Computed values

Task: estimate the GGA-PBE result for the (001) surface of CoB (Pnma) (7.8 Å film).
Answer: surface formation energy 3.1 J/m^2

Task: estimate the PET-MAD-S 1.6 (machine-learned potential) result for the (010) orthorhombic VNbP2 surface (Imm2) (slab thickness = 6.6 Å).
Answer: surface formation energy 2.4 J/m^2

Task: estimate the GGA-PBE result for the (110) orthorhombic WTiSi4 surface (F222) (slab thickness = 8.2 Å).
Answer: surface formation energy 2.3 J/m^2

Task: estimate the GGA-PBEsol result for the (010) orthorhombic W4Ti surface (Fmmm) (slab thickness = 9.0 Å).
Answer: surface formation energy 3.3 J/m^2

Task: estimate the r2SCAN meta-GGA result for the (010) orthorhombic Ti2ZrN3 surface (Immm) (slab thickness = 8.8 Å).
Answer: surface formation energy 1.5 J/m^2

Task: estimate the GGA-PBE result for the (11-20) surface of LiNbO2 (P63/mmc) (4.3 Å film) (remark: doubtful: it includes the strain energy of another functional's geometry).
Answer: surface formation energy 2.2 J/m^2

Task: estimate the PET-OMAD-S (machine-learned potential) result for the (100) γ-CuTi-type AgTi surface (slab thickness = 5.7 Å).
Answer: surface formation energy 1.8 J/m^2

Q: What does MEAM (force field) give for the (0001) surface of hcp Ir (P63/mmc) (20.0 Å film)?
A: The surface formation energy is 2.8 J/m^2.

Task: estimate the GGA-PBEsol result for the (110) surface of Fe4Ni (I4/m) (8.8 Å film).
Answer: surface formation energy 3.0 J/m^2

Q: What does rSCAN give for the (110) zinc-blende MgSe surface (slab thickness = 12.6 Å) (remark: doubtful: it includes the strain energy of another functional's geometry)?
A: The surface formation energy is 0.5 J/m^2.

Q: What does DFT-LDA give for the (100) tetragonal Ti2CO2 surface (I-4m2) (slab thickness = 4.9 Å) (remark: doubtful: it includes the strain energy of another functional's geometry)?
A: The surface formation energy is 1.5 J/m^2.

Task: estimate the PET-MAD-S 1.6 (machine-learned potential) result for the (11-20) rhombohedral Al5P3N2 surface (R3m) (slab thickness = 3.6 Å).
Answer: surface formation energy 0.4 J/m^2

Q: What does r2SCAN meta-GGA give for the (100) orthorhombic Na2TeO3 surface (Pma2) (slab thickness = 10.6 Å)?
A: The surface formation energy is 0.4 J/m^2.

Q: What does GGA-PBEsol give for the (10-10) trigonal TaZrN2 surface (P-3m1) (slab thickness = 5.2 Å)?
A: The surface formation energy is 1.9 J/m^2.

Q: What does DFT-LDA give for the (010) monoclinic AlBNP surface (Cm) (slab thickness = 7.7 Å) (remark: doubtful: it includes the strain energy of another functional's geometry)?
A: The surface formation energy is 1.0 J/m^2.

Task: estimate the WC result for the (010) monoclinic YLaO3 surface (P2_1/m) (slab thickness = 5.6 Å) (remark: doubtful: it includes the strain energy of another functional's geometry).
Answer: surface formation energy 1.4 J/m^2

Q: What does GGA-PBEsol give for the (001) orthorhombic ZnMg2O3 surface (Immm) (slab thickness = 9.1 Å) (remark: doubtful: it includes the strain energy of another functional's geometry)?
A: The surface formation energy is 2.2 J/m^2.

Task: estimate the SCAN result for the (100) orthorhombic ordered Ga0.2Al0.8Sb surface (Imm2) (slab thickness = 6.5 Å) (remark: doubtful: it includes the strain energy of another functional's geometry).
Answer: surface formation energy 0.7 J/m^2

Q: What does GGA-PBEsol give for the (110) B2 AlRu surface (Pm-3m) (slab thickness = 17.0 Å)?
A: The surface formation energy is 2.6 J/m^2.

Q: What does r²SCAN+D3(BJ)-ATM give for the (110) orthorhombic WTiGe2Si2 surface (F222) (slab thickness = 8.2 Å)?
A: The surface formation energy is 2.2 J/m^2.

Q: What does SevenNet-l3i5 (machine-learned potential) give for the (010) orthorhombic ordered Ta0.25Nb0.75O2 surface (Cmmm) (slab thickness = 3.5 Å)?
A: The surface formation energy is 1.1 J/m^2.

Q: What does GGA-PBEsol give for the (11-20) hexagonal ordered Hf0.5Zr0.5 surface (P-6m2) (slab thickness = 9.5 Å)?
A: The surface formation energy is 1.9 J/m^2.

Task: estimate the MACE-MPA-0 (machine-learned potential) result for the (010) monoclinic Nb2Ta2CN3 surface (C2/m) (slab thickness = 4.5 Å).
Answer: surface formation energy 2.4 J/m^2

When Ni (Fm-3m) is measured, the mean surface energy is 2.28 J/m².
Q: What does GGA-PBEsol give for the (111) fcc Ni surface (slab thickness = 4.1 Å) (remark: doubtful: it includes the strain energy of another functional's geometry)?
A: The surface formation energy is 2.3 J/m^2.